Relaxed structures from a DFT study of Cu substituting for Al at the coincidence interface of RhAl(110) with O-terminated α-quartz SiO2(0001)

They can include metastable forms and reference structures, such as a clean host or a free molecule. Learned potentials proposed many of the starting structures, and made any amorphous part.

A periodic cell (Al60CuO72Rh61Si30), relaxed in r2SCAN with the first 38 atoms held:
224
Lattice="0 8.4245 0 -14.8926 0 0 0.5693 0.2004 23.4122" pbc="T T T"
Al -10.177 3.389 0.026
Al -4.3 7.672 0.021
Rh -2.67 1.131 0.125
Al -13.15 7.569 0.123
Rh -14.691 1.071 0.217
Rh -8.863 1.084 0.192
Rh -11.723 1.167 0.22
Rh -5.828 1.233 0.186
Rh -11.788 5.259 0.218
Rh -14.634 5.407 0.199
Rh -8.808 5.444 0.193
Rh -5.75 5.397 0.224
Rh -2.781 5.425 0.198
Si -7.641 7.001 20.704
Si -2.621 7.114 20.727
Si -10.2 2.523 20.787
Si -0.187 2.791 20.788
Si -5.125 2.963 20.756
Si -12.622 6.789 20.821
O -1.437 8.027 21.31
O -3.936 3.695 21.536
O -11.61 2.44 21.59
O -14.025 6.661 21.62
O -8.972 6.839 21.62
O -6.437 7.47 21.654
O -1.427 2.673 21.831
O -6.325 2.757 21.832
O -9.073 2.814 21.922
O -14.063 3.468 21.922
O -3.625 6.866 21.979
O -11.574 7.216 22.04
Al -0.347 7.653 22.608
Al -12.498 3.417 22.828
Al -9.851 7.687 22.899
Al -3.614 3.521 23.243
Al -6.742 3.625 23.315
Al -0.682 3.595 23.274
Al -6.664 7.776 23.361
Al -1.287 1.241 2.148
Al -7.275 1.262 2.14
Al -4.255 1.271 2.086
Rh -2.768 3.342 2.109
Rh -14.69 3.366 2.131
Al -7.25 5.486 2.134
Al -1.296 5.473 2.121
Al -13.203 1.262 2.173
Al -10.224 1.251 2.178
Rh -11.706 3.348 2.186
Rh -8.717 3.377 2.16
Rh -5.756 3.373 2.154
Al -13.199 5.452 2.198
Al -10.229 5.48 2.171
Al -4.262 5.47 2.156
Rh -14.704 7.543 2.192
Rh -11.681 7.568 2.186
Rh -8.727 7.583 2.189
Rh -5.754 7.598 2.162
Rh -2.789 7.597 2.166
Rh -2.782 1.281 4.247
Al -13.199 3.364 4.221
Al -10.222 3.373 4.228
Al -7.227 3.379 4.231
Al -4.266 3.368 4.201
Al -1.284 3.366 4.187
Rh -2.778 5.462 4.243
Al -13.197 7.576 4.215
Al -7.247 7.59 4.229
Al -4.258 7.591 4.217
Al -1.301 7.574 4.23
Rh -14.688 1.258 4.257
Rh -11.704 1.265 4.289
Rh -8.729 1.288 4.283
Rh -5.752 1.277 4.251
Rh -14.695 5.471 4.277
Rh -11.704 5.48 4.285
Rh -8.723 5.479 4.28
Rh -5.752 5.487 4.264
Al -10.199 7.583 4.256
Rh -14.686 3.372 6.312
Rh -11.702 3.382 6.341
Rh -8.729 3.39 6.346
Rh -5.749 3.387 6.333
Rh -2.786 3.373 6.298
Rh -14.673 7.583 6.325
Rh -11.709 7.59 6.342
Rh -5.783 7.595 6.308
Rh -2.766 7.586 6.298
Al -4.285 1.245 6.39
Al -13.189 1.264 6.377
Al -10.208 1.274 6.402
Al -7.229 1.275 6.397
Al -1.288 1.261 6.355
Al -13.195 5.481 6.386
Al -10.211 5.484 6.395
Al -7.232 5.492 6.402
Al -4.264 5.51 6.402
Al -1.3 5.48 6.377
Rh -8.726 7.599 6.355
Rh -14.66 1.252 8.42
Rh -11.699 1.284 8.44
Rh -2.76 1.261 8.384
Al -13.208 3.377 8.428
Al -7.24 3.381 8.441
Al -4.273 3.377 8.442
Al -1.292 3.352 8.377
Rh -14.678 5.485 8.424
Rh -2.768 5.466 8.419
Al -10.232 7.595 8.441
Cu -4.307 7.586 8.399
Al -1.261 7.599 8.426
Rh -8.725 1.271 8.458
Rh -5.759 1.283 8.47
Al -10.209 3.383 8.484
Rh -11.705 5.47 8.458
Rh -8.723 5.51 8.451
Rh -5.76 5.484 8.485
Al -13.206 7.582 8.471
Al -7.179 7.611 8.522
Rh 0.125 3.398 10.342
Rh -2.769 7.466 10.348
Rh -11.768 3.281 10.402
Rh -8.706 3.34 10.4
Rh -5.748 3.302 10.439
Rh -2.784 3.415 10.38
Rh -8.778 7.542 10.4
Rh -11.739 7.55 10.391
Rh 0.185 7.446 10.48
Rh -1.36 1.238 10.649
Rh -5.68 7.598 10.565
Al -13.301 1.232 10.717
Al -4.108 1.216 10.673
Al -10.249 1.317 10.688
Al -7.252 5.581 10.655
Al -13.204 5.447 10.761
Al -1.322 5.406 10.81
Al -10.181 5.464 10.762
Al -7.179 1.248 10.915
Al -4.264 5.499 10.863
O -9.84 0.315 12.118
O -12.631 4.487 12.177
O -7.077 4.645 12.175
O -13.388 1.484 12.443
O -4.092 1.402 12.533
O -10.363 5.66 12.503
Al -1.777 7.457 12.544
O -7.576 1.446 12.638
Al -4.022 3.233 12.645
O -4.585 5.08 12.68
O -1.425 5.641 12.685
O -5.489 7.594 12.805
O -0.223 8.012 13.024
Si -8.761 0.587 13.321
Si -11.475 4.812 13.296
Si -6.059 4.813 13.404
Si -4.515 0.169 13.519
O -2.548 3.358 13.518
Si -13.962 0.559 13.61
O -10.747 3.498 13.907
Si -1.635 4.589 13.925
O -8.165 7.633 13.922
O -5.454 3.326 13.984
O -3.007 7.804 13.971
O -12.753 8.093 14.23
O -0.239 4.008 14.483
O -12.206 5.539 14.542
O -9.543 1.289 14.557
O -6.783 5.508 14.657
O 0.264 1.404 14.818
O -4.934 0.931 14.894
Si -10.293 2.582 15.149
O -2.339 5.49 15.082
Si -7.718 6.759 15.184
Si -12.643 6.887 15.293
Si -5.36 2.411 15.382
Si -0.179 2.765 15.529
Si -2.788 6.976 15.455
O -11.616 2.214 16.007
O -6.807 2.407 16.03
O -9.062 6.329 15.985
O -14.084 6.717 16.016
O -4.217 6.957 16.141
O -1.636 2.565 16.194
O -9.263 3.297 16.187
O -4.235 3.062 16.334
O -6.784 7.54 16.251
O -1.639 7.667 16.339
O -11.545 7.206 16.426
O -14.016 3.144 16.678
Si -7.92 3.015 17.036
Si -10.091 6.968 17.067
Si -0.265 7.212 17.106
Si -5.449 7.341 17.128
Si -12.532 2.812 17.191
Si -2.851 2.921 17.182
O -7.401 4.408 17.645
O -9.6 8.413 17.587
O -11.941 4.187 17.783
O -5.149 0.316 17.871
O 0.266 8.487 17.944
O -2.547 4.298 17.972
O -0.543 5.985 18.11
O -5.563 6.143 18.193
O -2.984 1.731 18.257
O -8.11 1.984 18.258
O -12.605 1.72 18.376
O -10.195 6.01 18.372
Si -8.858 0.682 18.837
Si -6.464 4.968 18.836
Si -4.046 0.753 18.978
Si -11.11 4.842 18.995
Si -1.429 4.936 18.955
Si -13.623 0.678 19.053
O -5.543 3.787 19.42
O -0.462 3.773 19.543
O -3.3 7.838 19.456
O -7.824 8.071 19.497
O -10.196 3.737 19.715
O -12.72 7.942 19.711
O -9.902 1.145 19.993
O -7.358 5.556 20.034
O -12.138 5.43 20.114
O 0.428 1.424 20.216
O -4.716 1.48 20.236
O -2.109 5.675 20.202

A periodic cell (Al60CuO72Rh61Si30), relaxed in r2SCAN with the first 38 atoms held:
224
Lattice="0 8.4245 0 -14.8926 0 0 0.5693 0.2004 23.4122" pbc="T T T"
Al -10.177 3.389 0.026
Al -4.3 7.672 0.021
Rh -2.67 1.131 0.125
Al -13.15 7.569 0.123
Rh -14.691 1.071 0.217
Rh -8.863 1.084 0.192
Rh -11.723 1.167 0.22
Rh -5.828 1.233 0.186
Rh -11.788 5.259 0.218
Rh -14.634 5.407 0.199
Rh -8.808 5.444 0.193
Rh -5.75 5.397 0.224
Rh -2.781 5.425 0.198
Si -7.641 7.001 20.704
Si -2.621 7.114 20.727
Si -10.2 2.523 20.787
Si -0.187 2.791 20.788
Si -5.125 2.963 20.756
Si -12.622 6.789 20.821
O -1.437 8.027 21.31
O -3.936 3.695 21.536
O -11.61 2.44 21.59
O -14.025 6.661 21.62
O -8.972 6.839 21.62
O -6.437 7.47 21.654
O -1.427 2.673 21.831
O -6.325 2.757 21.832
O -9.073 2.814 21.922
O -14.063 3.468 21.922
O -3.625 6.866 21.979
O -11.574 7.216 22.04
Al -0.347 7.653 22.608
Al -12.498 3.417 22.828
Al -9.851 7.687 22.899
Al -3.614 3.521 23.243
Al -6.742 3.625 23.315
Al -0.682 3.595 23.274
Al -6.664 7.776 23.361
Al -1.287 1.238 2.147
Al -7.278 1.259 2.137
Al -4.254 1.267 2.087
Rh -2.769 3.338 2.111
Rh -14.693 3.363 2.13
Al -7.254 5.483 2.132
Al -1.296 5.469 2.12
Al -10.229 1.249 2.177
Al -13.207 1.258 2.175
Rh -11.711 3.345 2.187
Rh -8.72 3.374 2.16
Rh -5.757 3.37 2.157
Al -13.202 5.448 2.199
Al -10.234 5.476 2.171
Al -4.262 5.467 2.156
Rh -14.705 7.539 2.187
Rh -11.684 7.565 2.185
Rh -8.732 7.58 2.186
Rh -5.757 7.596 2.161
Rh -2.789 7.594 2.161
Rh -2.779 1.267 4.247
Al -13.208 3.358 4.225
Al -10.23 3.369 4.227
Al -7.235 3.374 4.226
Al -4.265 3.362 4.2
Al -1.283 3.361 4.19
Rh -2.777 5.466 4.241
Al -13.203 7.57 4.215
Al -7.256 7.585 4.22
Al -4.255 7.586 4.211
Al -1.3 7.568 4.229
Rh -14.695 1.245 4.256
Rh -11.709 1.26 4.288
Rh -8.734 1.282 4.28
Rh -5.758 1.267 4.253
Rh -14.7 5.471 4.273
Rh -11.71 5.477 4.286
Rh -8.729 5.476 4.278
Rh -5.758 5.489 4.265
Al -10.207 7.578 4.254
Rh -14.669 3.367 6.286
Rh -11.701 3.377 6.342
Rh -8.736 3.385 6.342
Rh -5.769 3.38 6.333
Rh -2.805 3.368 6.277
Rh -14.689 7.573 6.322
Rh -11.716 7.583 6.343
Rh -5.767 7.587 6.328
Rh -2.779 7.576 6.308
Al -13.197 1.257 6.378
Al -10.216 1.269 6.4
Al -7.242 1.267 6.387
Al -4.279 1.261 6.36
Al -1.288 1.286 6.392
Al -1.297 5.44 6.406
Al -13.209 5.475 6.395
Al -10.22 5.479 6.393
Al -7.244 5.487 6.393
Al -4.262 5.477 6.373
Rh -8.726 7.594 6.35
Rh -14.641 1.231 8.429
Rh -2.803 1.204 8.395
Rh -11.698 1.276 8.438
Rh -5.763 1.254 8.447
Cu -1.292 3.325 8.36
Al -13.237 3.366 8.422
Al -7.261 3.374 8.433
Al -4.265 3.36 8.402
Rh -8.728 5.504 8.447
Rh -2.805 5.482 8.418
Al -10.243 7.589 8.441
Al -4.316 7.567 8.429
Al -1.232 7.586 8.433
Rh -8.726 1.264 8.456
Al -10.223 3.375 8.48
Rh -14.685 5.474 8.45
Rh -11.707 5.465 8.459
Rh -5.766 5.495 8.47
Al -13.224 7.566 8.481
Al -7.222 7.603 8.518
Rh -2.823 3.436 10.337
Rh -11.773 3.279 10.4
Rh -8.718 3.341 10.393
Rh -5.753 3.3 10.39
Rh 0.161 3.397 10.37
Rh -11.741 7.55 10.396
Rh -8.784 7.535 10.402
Rh -2.743 7.496 10.359
Rh 0.172 7.457 10.515
Rh -5.694 7.6 10.549
Rh -1.364 1.284 10.63
Al -13.298 1.225 10.719
Al -4.103 1.238 10.685
Al -10.256 1.316 10.69
Al -7.26 5.566 10.658
Al -1.319 5.386 10.809
Al -13.205 5.458 10.764
Al -10.188 5.46 10.764
Al -7.187 1.262 10.9
Al -4.253 5.51 10.87
O -9.835 0.312 12.116
O -12.635 4.488 12.176
O -7.085 4.652 12.185
O -13.388 1.49 12.445
O -4.078 1.424 12.532
O -10.367 5.659 12.506
O -7.571 1.448 12.625
Al -3.968 3.26 12.628
Al -1.759 7.45 12.562
O -4.584 5.091 12.675
O -1.433 5.632 12.69
O -5.456 7.613 12.787
O -0.191 7.985 13.022
Si -8.752 0.589 13.315
Si -11.481 4.814 13.299
Si -6.054 4.809 13.403
Si -4.495 0.187 13.517
Si -13.954 0.561 13.612
O -2.552 3.368 13.589
O -10.76 3.5 13.918
O -8.15 7.638 13.919
O -5.441 3.331 13.976
Si -1.623 4.598 13.951
O -2.986 7.822 13.979
O -12.739 8.115 14.247
O -9.532 1.295 14.548
O -0.223 4.015 14.496
O -12.218 5.551 14.535
O -6.77 5.515 14.657
O 0.244 1.402 14.806
O -4.922 0.939 14.893
Si -10.284 2.582 15.15
O -2.301 5.521 15.104
Si -7.709 6.762 15.182
Si -12.643 6.896 15.298
Si -5.345 2.422 15.375
Si -0.171 2.764 15.533
Si -2.775 7.001 15.468
O -11.594 2.2 16.021
O -6.792 2.414 16.026
O -9.057 6.334 15.979
O -14.087 6.73 16.015
O -4.21 6.968 16.142
O -1.619 2.57 16.215
O -9.249 3.302 16.178
O -4.224 3.069 16.334
O -6.78 7.543 16.252
O -11.544 7.196 16.434
O -1.637 7.697 16.361
O -13.996 3.129 16.674
Si -7.909 3.017 17.03
Si -10.085 6.968 17.067
Si -0.261 7.225 17.113
Si -5.444 7.345 17.129
Si -12.515 2.808 17.196
Si -2.845 2.927 17.189
O -7.396 4.411 17.644
O -9.596 8.413 17.585
O -11.928 4.19 17.778
O -5.147 0.319 17.873
O 0.282 8.497 17.947
O -2.545 4.307 17.976
O -0.539 5.995 18.114
O -8.105 1.984 18.25
O -5.557 6.145 18.192
O -2.984 1.739 18.266
O -12.591 1.73 18.394
O -10.183 6.01 18.374
Si -8.854 0.684 18.834
Si -6.459 4.971 18.836
Si -4.045 0.756 18.981
Si -11.103 4.845 18.995
Si -1.424 4.941 18.957
Si -13.612 0.685 19.06
O -5.541 3.788 19.42
O -0.459 3.775 19.543
O -3.299 7.84 19.457
O -7.823 8.073 19.497
O -10.194 3.74 19.719
O -12.713 7.946 19.716
O -9.898 1.149 19.99
O -7.354 5.557 20.033
O -12.137 5.433 20.109
O 0.431 1.424 20.22
O -4.716 1.479 20.24
O -2.105 5.676 20.206

A periodic cell (Al60CuO72Rh61Si30), relaxed in r2SCAN with the first 38 atoms held:
224
Lattice="0 8.4245 0 -14.8926 0 0 0.5693 0.2004 23.4122" pbc="T T T"
Al -10.177 3.389 0.026
Al -4.3 7.672 0.021
Rh -2.67 1.131 0.125
Al -13.15 7.569 0.123
Rh -14.691 1.071 0.217
Rh -8.863 1.084 0.192
Rh -11.723 1.167 0.22
Rh -5.828 1.233 0.186
Rh -11.788 5.259 0.218
Rh -14.634 5.407 0.199
Rh -8.808 5.444 0.193
Rh -5.75 5.397 0.224
Rh -2.781 5.425 0.198
Si -7.641 7.001 20.704
Si -2.621 7.114 20.727
Si -10.2 2.523 20.787
Si -0.187 2.791 20.788
Si -5.125 2.963 20.756
Si -12.622 6.789 20.821
O -1.437 8.027 21.31
O -3.936 3.695 21.536
O -11.61 2.44 21.59
O -14.025 6.661 21.62
O -8.972 6.839 21.62
O -6.437 7.47 21.654
O -1.427 2.673 21.831
O -6.325 2.757 21.832
O -9.073 2.814 21.922
O -14.063 3.468 21.922
O -3.625 6.866 21.979
O -11.574 7.216 22.04
Al -0.347 7.653 22.608
Al -12.498 3.417 22.828
Al -9.851 7.687 22.899
Al -3.614 3.521 23.243
Al -6.742 3.625 23.315
Al -0.682 3.595 23.274
Al -6.664 7.776 23.361
Al -1.286 1.24 2.147
Al -7.276 1.26 2.14
Al -4.256 1.268 2.087
Rh -2.769 3.34 2.113
Rh -14.688 3.365 2.129
Al -7.252 5.484 2.133
Al -1.295 5.471 2.119
Al -10.223 1.25 2.18
Al -13.2 1.26 2.174
Rh -11.702 3.347 2.189
Rh -8.715 3.375 2.16
Rh -5.756 3.371 2.156
Al -13.196 5.45 2.197
Al -10.227 5.478 2.173
Al -4.263 5.468 2.157
Rh -14.701 7.541 2.191
Rh -11.68 7.567 2.184
Rh -8.728 7.581 2.184
Rh -5.755 7.596 2.159
Rh -2.788 7.596 2.164
Al -13.197 3.362 4.22
Al -10.215 3.371 4.233
Al -7.23 3.376 4.233
Al -4.27 3.365 4.201
Al -1.279 3.364 4.183
Rh -2.775 5.465 4.245
Al -13.192 7.574 4.215
Al -7.252 7.588 4.226
Al -4.259 7.588 4.213
Al -1.298 7.572 4.226
Rh -14.686 1.254 4.257
Rh -11.702 1.263 4.29
Rh -8.725 1.279 4.28
Rh -5.756 1.263 4.252
Rh -2.779 1.274 4.251
Rh -14.692 5.47 4.275
Rh -11.702 5.48 4.287
Rh -8.721 5.483 4.277
Rh -5.756 5.496 4.263
Al -10.198 7.581 4.256
Rh -14.685 3.369 6.312
Rh -11.712 3.381 6.34
Rh -8.752 3.388 6.321
Rh -5.728 3.385 6.309
Rh -2.767 3.368 6.297
Rh -14.677 7.58 6.322
Rh -11.706 7.588 6.345
Rh -5.768 7.591 6.331
Rh -2.782 7.58 6.313
Al -13.187 1.261 6.378
Al -10.202 1.271 6.409
Al -7.234 1.303 6.426
Al -4.283 1.265 6.37
Al -1.284 1.255 6.353
Al -13.193 5.479 6.387
Al -10.206 5.485 6.399
Al -7.237 5.459 6.431
Al -4.267 5.481 6.373
Al -1.292 5.476 6.37
Rh -8.713 7.598 6.35
Rh -14.666 1.247 8.422
Rh -2.764 1.229 8.387
Rh -11.705 1.28 8.442
Al -1.286 3.346 8.378
Al -13.204 3.374 8.425
Cu -7.233 3.38 8.404
Al -4.273 3.37 8.409
Rh -14.683 5.485 8.427
Rh -2.776 5.48 8.397
Al -4.333 7.58 8.437
Al -1.233 7.59 8.428
Rh -8.731 1.264 8.475
Rh -5.736 1.251 8.473
Al -10.203 3.38 8.468
Rh -11.712 5.473 8.458
Rh -8.733 5.515 8.46
Rh -5.736 5.507 8.489
Al -13.202 7.58 8.476
Al -10.216 7.593 8.45
Al -7.222 7.607 8.53
Rh 0.129 3.402 10.34
Rh -2.747 7.482 10.347
Rh -11.778 3.286 10.401
Rh -8.75 3.347 10.385
Rh -5.675 3.302 10.393
Rh -2.775 3.431 10.361
Rh -8.781 7.532 10.426
Rh -11.737 7.552 10.398
Rh 0.185 7.452 10.497
Al -7.258 5.527 10.638
Rh -5.703 7.6 10.566
Al -13.293 1.238 10.716
Al -4.097 1.22 10.691
Al -10.25 1.327 10.694
Rh -1.351 1.253 10.663
Al -1.317 5.407 10.813
Al -13.205 5.452 10.759
Al -10.186 5.457 10.769
Al -7.183 1.3 10.887
Al -4.265 5.515 10.873
O -9.827 0.321 12.117
O -12.642 4.492 12.178
O -7.124 4.685 12.206
O -13.389 1.492 12.443
O -4.09 1.408 12.539
O -10.387 5.689 12.504
O -7.564 1.462 12.618
Al -4.068 3.244 12.633
Al -1.779 7.468 12.56
O -4.606 5.095 12.68
O -1.441 5.652 12.687
O -5.48 7.601 12.804
O -0.205 8.001 13.006
Si -8.745 0.608 13.315
Si -11.488 4.827 13.298
Si -6.081 4.835 13.408
Si -4.517 0.178 13.526
O -2.58 3.373 13.491
Si -13.962 0.563 13.607
O -10.75 3.52 13.911
Si -1.661 4.591 13.918
O -8.149 7.659 13.93
O -5.474 3.341 13.985
O -3.004 7.816 13.983
O -12.752 8.11 14.241
O -9.531 1.316 14.544
O -0.264 4.004 14.471
O -12.227 5.548 14.541
O -6.777 5.529 14.68
O 0.236 1.401 14.804
O -4.943 0.943 14.896
Si -10.293 2.597 15.146
O -2.357 5.489 15.082
Si -7.721 6.776 15.192
Si -12.655 6.896 15.297
Si -5.371 2.424 15.381
Si -0.194 2.765 15.519
Si -2.802 6.976 15.462
O -11.617 2.217 15.998
O -6.816 2.413 16.032
O -9.075 6.342 15.976
O -14.099 6.728 16.011
O -4.235 6.964 16.137
O -1.649 2.567 16.189
O -9.271 3.308 16.194
O -4.246 3.072 16.335
O -6.802 7.554 16.274
O -11.56 7.205 16.435
O -1.655 7.661 16.354
O -14.022 3.141 16.659
Si -7.927 3.02 17.039
Si -10.101 6.97 17.067
Si -0.275 7.212 17.111
Si -5.459 7.346 17.136
Si -12.539 2.81 17.181
Si -2.861 2.926 17.181
O -9.611 8.413 17.591
O -7.406 4.411 17.651
O -11.953 4.184 17.783
O -5.152 0.319 17.878
O -2.55 4.302 17.971
O 0.255 8.486 17.951
O -0.54 5.981 18.112
O -5.564 6.144 18.197
O -2.989 1.736 18.257
O -8.117 1.984 18.258
O -12.614 1.716 18.364
O -10.199 6.003 18.366
Si -8.862 0.681 18.838
Si -6.464 4.968 18.839
Si -4.046 0.754 18.981
Si -11.115 4.838 18.992
Si -1.431 4.934 18.956
Si -13.626 0.677 19.052
O -5.543 3.785 19.419
O -0.465 3.769 19.541
O -3.297 7.84 19.456
O -7.827 8.069 19.495
O -10.2 3.734 19.712
O -12.721 7.942 19.71
O -9.902 1.143 19.997
O -7.356 5.554 20.039
O -12.139 5.43 20.113
O 0.431 1.425 20.218
O -4.713 1.479 20.242
O -2.109 5.674 20.203

A periodic cell (Al60CuO72Rh61Si30), relaxed in r2SCAN with the first 38 atoms held:
224
Lattice="0 8.4245 0 -14.8926 0 0 0.5693 0.2004 23.4122" pbc="T T T"
Al -10.177 3.389 0.026
Al -4.3 7.672 0.021
Rh -2.67 1.131 0.125
Al -13.15 7.569 0.123
Rh -14.691 1.071 0.217
Rh -8.863 1.084 0.192
Rh -11.723 1.167 0.22
Rh -5.828 1.233 0.186
Rh -11.788 5.259 0.218
Rh -14.634 5.407 0.199
Rh -8.808 5.444 0.193
Rh -5.75 5.397 0.224
Rh -2.781 5.425 0.198
Si -7.641 7.001 20.704
Si -2.621 7.114 20.727
Si -10.2 2.523 20.787
Si -0.187 2.791 20.788
Si -5.125 2.963 20.756
Si -12.622 6.789 20.821
O -1.437 8.027 21.31
O -3.936 3.695 21.536
O -11.61 2.44 21.59
O -14.025 6.661 21.62
O -8.972 6.839 21.62
O -6.437 7.47 21.654
O -1.427 2.673 21.831
O -6.325 2.757 21.832
O -9.073 2.814 21.922
O -14.063 3.468 21.922
O -3.625 6.866 21.979
O -11.574 7.216 22.04
Al -0.347 7.653 22.608
Al -12.498 3.417 22.828
Al -9.851 7.687 22.899
Al -3.614 3.521 23.243
Al -6.742 3.625 23.315
Al -0.682 3.595 23.274
Al -6.664 7.776 23.361
Al -1.287 1.24 2.147
Al -7.277 1.261 2.139
Al -4.257 1.269 2.086
Rh -2.769 3.341 2.111
Rh -14.691 3.366 2.13
Al -7.253 5.484 2.133
Al -1.296 5.472 2.12
Al -13.202 1.261 2.174
Al -10.225 1.25 2.179
Rh -11.706 3.347 2.187
Rh -8.718 3.375 2.158
Rh -5.757 3.372 2.153
Al -13.198 5.451 2.198
Al -10.229 5.479 2.173
Al -4.264 5.469 2.157
Rh -14.703 7.542 2.192
Rh -11.68 7.567 2.187
Rh -8.729 7.581 2.186
Rh -5.757 7.597 2.161
Rh -2.792 7.596 2.167
Al -13.199 3.363 4.222
Al -10.222 3.372 4.229
Al -7.232 3.377 4.231
Al -4.27 3.366 4.198
Al -1.282 3.364 4.186
Rh -2.777 5.464 4.246
Al -13.196 7.575 4.215
Al -7.254 7.589 4.226
Al -4.262 7.59 4.217
Al -1.3 7.573 4.227
Rh -14.689 1.256 4.258
Rh -11.705 1.265 4.291
Rh -8.729 1.289 4.279
Rh -5.756 1.275 4.251
Rh -2.782 1.277 4.252
Rh -14.695 5.47 4.276
Rh -11.704 5.48 4.288
Rh -8.723 5.474 4.277
Rh -5.758 5.487 4.263
Al -10.197 7.582 4.261
Rh -14.687 3.37 6.314
Rh -11.704 3.382 6.343
Rh -8.729 3.388 6.339
Rh -5.76 3.386 6.33
Rh -2.781 3.369 6.301
Rh -14.681 7.582 6.324
Rh -11.716 7.59 6.345
Rh -8.73 7.601 6.34
Rh -5.75 7.592 6.312
Rh -2.778 7.582 6.315
Al -13.191 1.263 6.38
Al -10.206 1.275 6.408
Al -7.233 1.251 6.417
Al -4.286 1.269 6.373
Al -1.288 1.257 6.354
Al -13.196 5.48 6.389
Al -10.208 5.484 6.4
Al -7.242 5.513 6.424
Al -4.269 5.48 6.372
Al -1.296 5.477 6.372
Rh -2.768 1.235 8.387
Rh -14.671 1.25 8.426
Rh -11.707 1.284 8.442
Al -1.289 3.348 8.379
Al -13.206 3.376 8.43
Al -7.258 3.383 8.443
Al -4.286 3.372 8.433
Rh -2.784 5.479 8.399
Rh 0.206 5.484 8.427
Al -10.215 7.596 8.437
Al -4.36 7.584 8.436
Al -1.24 7.592 8.428
Rh -8.729 1.282 8.463
Rh -5.741 1.288 8.469
Al -10.204 3.384 8.487
Rh -11.714 5.473 8.46
Rh -8.739 5.5 8.46
Rh -5.74 5.474 8.479
Al -13.207 7.582 8.473
Cu -7.204 7.6 8.486
Rh 0.124 3.405 10.344
Rh -2.749 7.483 10.346
Rh -11.767 3.287 10.405
Rh -8.709 3.341 10.413
Rh -5.756 3.299 10.436
Rh -2.8 3.431 10.362
Rh -11.74 7.552 10.391
Rh -8.79 7.572 10.406
Rh 0.181 7.449 10.493
Al -7.259 5.606 10.636
Rh -5.701 7.61 10.565
Al -13.293 1.237 10.714
Al -4.101 1.23 10.685
Al -10.252 1.322 10.692
Rh -1.357 1.257 10.67
Al -1.325 5.403 10.817
Al -13.201 5.453 10.762
Al -10.172 5.481 10.771
Al -7.199 1.245 10.91
Al -4.264 5.515 10.864
O -9.845 0.296 12.114
O -12.637 4.493 12.181
O -7.073 4.648 12.151
O -13.389 1.487 12.44
O -4.079 1.418 12.537
O -10.362 5.657 12.512
O -7.592 1.457 12.636
Al -4.004 3.251 12.641
Al -1.77 7.465 12.556
O -4.587 5.091 12.677
O -1.434 5.646 12.692
O -5.461 7.609 12.783
O -0.206 8.001 13.024
Si -8.767 0.585 13.318
Si -11.48 4.813 13.3
Si -6.064 4.81 13.39
Si -4.501 0.182 13.518
Si -13.956 0.562 13.611
O -2.555 3.371 13.552
O -10.76 3.495 13.912
Si -1.633 4.599 13.939
O -8.156 7.638 13.92
O -5.456 3.33 13.975
O -2.995 7.818 13.98
O -12.744 8.104 14.237
O -0.234 4.014 14.488
O -12.21 5.544 14.544
O -9.558 1.281 14.55
O -6.79 5.509 14.642
O 0.259 1.408 14.812
O -4.936 0.936 14.891
Si -10.298 2.577 15.149
O -2.321 5.508 15.098
Si -7.719 6.758 15.18
Si -12.645 6.893 15.296
Si -5.358 2.418 15.375
Si -0.177 2.767 15.53
Si -2.783 6.991 15.465
O -11.615 2.207 16.015
O -6.804 2.411 16.026
O -9.066 6.331 15.978
O -14.089 6.726 16.012
O -4.216 6.964 16.141
O -1.632 2.565 16.198
O -9.261 3.292 16.18
O -6.784 7.533 16.25
O -4.233 3.067 16.328
O -11.549 7.204 16.434
O -1.64 7.685 16.354
O -14.014 3.141 16.679
Si -7.919 3.014 17.032
Si -10.092 6.968 17.067
Si -0.264 7.219 17.11
Si -5.45 7.34 17.129
Si -12.53 2.813 17.195
Si -2.851 2.923 17.181
O -7.403 4.408 17.643
O -9.598 8.412 17.585
O -11.938 4.19 17.78
O -5.154 0.314 17.874
O 0.274 8.491 17.948
O -2.547 4.299 17.972
O -0.542 5.988 18.11
O -5.561 6.139 18.191
O -2.99 1.732 18.255
O -8.109 1.983 18.254
O -12.602 1.728 18.387
O -10.19 6.009 18.372
Si -8.857 0.682 18.836
Si -6.465 4.967 18.835
Si -4.049 0.752 18.978
Si -11.107 4.843 18.995
Si -1.428 4.937 18.954
Si -13.619 0.682 19.058
O -5.545 3.785 19.419
O -0.461 3.773 19.542
O -3.3 7.839 19.456
O -7.824 8.072 19.497
O -10.195 3.738 19.716
O -12.716 7.944 19.714
O -9.901 1.147 19.991
O -7.357 5.557 20.033
O -12.138 5.432 20.111
O 0.428 1.423 20.22
O -4.715 1.479 20.237
O -2.108 5.675 20.201
